Computed values

Task: estimate the r²SCAN result for the (001) Ag₅Pd₂ surface (C2/c, monoclinic) (11.0 Å film).
Answer: electron work function 4.28 eV

Q: What does GGA-PBEsol give for the (101) Hg₂SiTe₄ surface (I-42m, tetragonal) (5.6 Å film)?
A: The CBM depth below vacuum is 3.79 eV.

Q: What does HSE give for the (100) surface of YAgSnTe3 (P21/m) (8.5 Å film)?
A: The VBM depth below vacuum is 4.58 eV.

Task: estimate the r²SCAN result for Al₂Ni₂RhIrTi₂ (P-4m2, tetragonal).
Answer: DOS near EF (about ±0.4 eV) 0.758 states/eV per atom

Task: estimate the HSE result for Mn₃Pb₃P₂TeO₁₄ (P321, trigonal) (remark: not the ground state).
Answer: calculated max. energy gap near EF 3.478 eV, calculated highest occupied to lowest unoccupied eigenvalue gap 3.478 eV and max. atomic spin moment ms 4.289 μB

Q: What does PBEsol+DMFT give for the (101) Al₃CuRu₂ surface (P4/mmm, tetragonal) (11.4 Å film)?
A: The calculated VBM–CBM gap is 0.00 eV.

Task: estimate the r²SCAN result for RuMnScSi₂ (I-4m2, tetragonal).
Answer: magnetization M 0.57 Bohr magnetons per atom

Q: What does r2SCAN+rVV10 give for MoBr₂Cl₂ (C2/m, monoclinic)?
A: The VRH Poisson's ratio is 0.285.